Q: What does r²SCAN give for MnRh4In3 (P4/mmm)?
A: The ΔHf is -0.54 eV/atom.

Task: estimate the r²SCAN result for CeRuSi3 (I4mm).
Answer: ΔHf -0.73 eV/atom

Task: estimate the r²SCAN result for tetragonal Ta₂Pd₉Cu intermetallic (P4/mmm).
Answer: ΔHf -0.39 eV/atom

Task: estimate the r²SCAN result for tetragonal Ta₄FeRh intermetallic (P4/mcc).
Answer: ΔHf -0.17 eV/atom